Calculated properties

Task: estimate the PBEsol+DMFT result for Ni2Pd4AgBi in P4/mmm.
Answer: largest lasting moment of a d shell in the paramagnet 0.750 μB, largest instantaneous moment of a d shell 1.039 μB and mass enhancement of the quasiparticles 5.472

Q: What does DFT (PBEsol) give for neutral Cu in an interstitial position in NaLa2TlTe4 in P2/m, #10 (32-atom supercell, elemental reference states)?
A: The defect formation energy is 1.1 eV.

Q: What does PET-OMat-S (machine-learned potential) give for WRu2Al in P4/mmm, #123?
A: The lowest optical phonon at the zone centre (negative if imaginary) is 164.1 cm⁻¹.

Task: estimate the AM05 result for a neutral missing Pb atom (site 2 of 2) in LiInPb2O6 in R3, #146 (calculated in a cell of 30 atoms).
Answer: calculated gap between filled and empty levels 0.000 eV

Q: What does PET-OMat-S+D3(BJ) (machine-learned potential) give for a neutral missing Y atom in YScGa2N4 in P2/m, #10 (32-atom supercell, elemental reference states)?
A: The defect formation energy is 7.8 eV.

Q: What does MS1 give for FrRbK2Br4 in P2/m?
A: The energy of formation is -1.9 eV per atom.

Task: estimate the HISS result for a substitutional Mn impurity at the Fe site (site 2 of 4) in Fe7Co in P-6m2, #187 (14.3% Mn-doped) (remark: doubtful: the cells may be in different spin or electronic states, so their differences needn't come from the stated change).
Answer: density of states within about 0.4 eV of the Fermi level 0.544 states/eV per atom

Task: estimate the LDA+U result for the (010) facet of MgCu2O3 in Pmmn, #59 (9.3 Å thick film).
Answer: work function 5.9 eV

Task: estimate the rev-vdW-DF2 result for Zn substituting for In in HfTi2In in P4/mmm (1 in 8).
Answer: density of states within about 0.4 eV of the Fermi level 1.181 states/eV per atom

Task: estimate the DFT (r2SCAN) result for a substitutional In impurity at the Ag site in Mo5Ag2 in I4/mmm, #139 (1 out of 10) (remark: doubtful: the cells may differ in a second way, such as a distortion that only some of them made, so their differences needn't come from the stated change).
Answer: density of states within about 0.4 eV of the Fermi level 0.676 states/eV per atom

Task: estimate the DFT (PBEsol) result for Cu2SiTe3 in Cm, #8.
Answer: elastic Debye temperature 238.5 K

Q: What does rSCAN give for the (001) facet of RuAsTe in P2_1/c, #14 (5.9 Å thick film) (remark: doubtful)?
A: The work function is 5.0 eV.

Task: estimate the DFT (PBEsol) result for CoNiSnSb in Pmma, #51.
Answer: density of states within about 0.4 eV of the Fermi level 0.678 states/eV per atom, shear modulus (Hill average) 65.97 GPa, Young's modulus (Hill average) 170.9 GPa, highest zone-centre vibration of the computed cell 271.5 cm⁻¹, Poisson's ratio (Hill average) 0.295 and longitudinal speed of sound in a polycrystal 5.023 km/s

Task: estimate the sX-LDA result for ordered RbAgCd0.5Hg0.5Se2 in C222, #21.
Answer: calculated band gap 1.0 eV

Q: What does HISS give for the (001) facet of V2TiO5 in Cmcm, #63 (9.7 Å thick film)?
A: The calculated band gap is 3.1 eV.

Q: What does DFT (r2SCAN) give for a substitutional Li impurity at the Ag site (next to 8 Ag and 4 Zn) in Ag4Zn in C2/m, #12 (1 out of 28)?
A: The density of states within about 0.4 eV of the Fermi level is 0.255 states/eV per atom.

Q: What does DFT (r2SCAN) give for Cu2PdCo4Ni in P4/mmm?
A: The net moment is 1.1 μB per atom.

Task: estimate the LAK result for the (110) surface of GeSi3 in I-42d (7.8 Å film, hydrogen-capped).
Answer: ionization potential 4.9 eV

Q: What does vdW-DF3-opt1 give for the (100) facet of Cu2GeSTe2 in Imm2, #44 (8.3 Å thick film) (remark: doubtful: it includes the strain energy of another functional's geometry)?
A: The surface energy is 0.5 J/m².

Q: What does hybrid DFT (HSE06) give for ZrMnIrSi in F-43m, #216?
A: The volume is 14 Å³ per atom.

Q: What does DFT (r2SCAN) give for LuY2FeCo8 in R3m, #160?
A: The energy of formation is -0.1 eV per atom.

Q: What does DFT (r2SCAN) give for a neutral S vacancy (next to 2 Cd and 2 Zn) in CdZn3STe3 in Pm (32-atom cell, from the pure elements)?
A: The defect formation energy is 3.5 eV.

Q: What does DFT (PBEsol) give for a neutral Al vacancy in TaIrCoAl in P4mm (32-atom cell)?
A: The density of states within about 0.4 eV of the Fermi level is 0.723 states/eV per atom.

Q: What does DFT (r2SCAN) give for a neutral Cd vacancy (next to 1 S and 3 Se) in Cd2Zn3S3Se2 in Cm (30-atom cell, from the pure elements)?
A: The defect formation energy is 3.2 eV.

Task: estimate the DFT (r2SCAN) result for a substitutional Be impurity at the Pb site in PbSe2 in I4/mcm, #140 (1 out of 8) (remark: doubtful).
Answer: substitution energy 0.8 eV

Task: estimate the DFT (r2SCAN) result for Br substituting for O (site 1 of 2) in Mg2SiO4 in P-3m1 (1 in 24).
Answer: lattice constant a 6.097 Å, lattice constant c 4.942 Å, mean distance from the doped site to its nearest neighbour 2.156 Å and change in volume per atom 9.022 %

Q: What does DFT (r2SCAN) give for the (100) facet of LiZnPO4 in I-4, #82 (9.5 Å thick film)?
A: The calculated band gap is 4.6 eV.

Q: What does EAM (force field) give for Ta5Mo3 in P4/mmm, #123?
A: The shear modulus (Hill average) is 80.99 GPa, the Young's modulus (Hill average) is 215.2 GPa, the elastic constant C11 is 289.5 GPa, the elastic constant C12 is 168.8 GPa, the elastic constant C13 is 166.2 GPa and the elastic constant C33 is 304.8 GPa.

Task: estimate the HISS result for FeBi2F8 in C2/m, #12.
Answer: largest spin moment on one atom 3.609 μB

Task: estimate the DFT (r2SCAN) result for CsRbIn2As2O in Cm, #8.
Answer: elastic Debye temperature 200.3 K

Q: What does DFT (r2SCAN) give for ordered Hf0.5Zr0.5SnS4 in C2/m, #12?
A: The mean electron mass is 0.25 electron masses.

Q: What does DFT (r2SCAN) give for a substitutional Na impurity at the Nb site in NbS in P-3m1, #164 (1 out of 18)?
A: The lattice constant a is 3.326 Å, the lattice constant c is 6.612 Å, the mean distance from the doped site to its 6 nearest neighbours is 2.587 Å and the change in volume per atom is 1.462 %.